Simulation summary

formula, symmetry, system, functional, result
Ta2WVTe8, P3m1, -1.6% isotropic strain within the (0001) plane, r²SCAN+rVV10, electron spin polarization in an energy window around E_F 4.74 %; max. atomic spin moment m_s 1.221 μB; mean in-plane stress (negative in compression) -2.407 GPa
Rb2CdGeSe4, I-4, -, LAK, calculated minimum vertical band gap 2.251 eV